Task: estimate the DFT (r2SCAN) result for a (112̄0)-oriented Pb₅Se₄Te surface in R3̄m, #166 (film thickness 8.7 Å).
Answer: calculated VBM–CBM gap 1.25 eV

Task: estimate the rSCAN result for Bi₂Ca in Cmcm, #63.
Answer: density of states N(E) averaged over approximately E_F ± 0.2 eV 0.341 states/eV per atom

Q: What does DFT-PBE give for the point defect Cuᵢ× in AlGaIn₂O₆ in P6̄m2, #187 (pure-element reservoirs, 30-atom supercell) (remark: doubtful: it includes the strain energy of another functional's geometry)?
A: The defect formation energy is 4.39 eV.

Q: What does PBE+D3(BJ) give for a nanosheet of S₂SiTa₂ in R3̄m, #166 (layer count 1)?
A: The cleavage energy is 0.58 J m-2.

Task: estimate the DFT-PBEsol result for the point defect v_Ni× in NiAs₂ (nickel diarsenide) in P1̄, #2 (supercell of 30 atoms).
Answer: mean radial displacement of the defect's first coordination shell (positive outward) -0.114 Å and maximum host-atom displacement 0.203 Å

Q: What does DFT-PBE give for a (001)-oriented fcc platinum surface (film thickness 15.9 Å)?
A: The mean NN distance is 2.786 Å, the height difference between the highest and lowest nuclei in the film is 13.78 Å and the shortest interatomic distance d_min is 2.768 Å.

Task: estimate the rev-vdW-DF2 result for the point defect v_C× (site 2 of 2) in C (carbon) in R3̄m, #166 (supercell of 36 atoms) (remark: doubtful: the cells may differ in a second way, such as a distortion that only some of them made, so their differences needn't come from the stated change).
Answer: maximum host-atom displacement 0.167 Å

Q: What does DFT-PBEsol give for a (100)-oriented NbRu₂Ta surface in P2/m, #10 (film thickness 13.5 Å)?
A: The electron work function is 4.50 eV.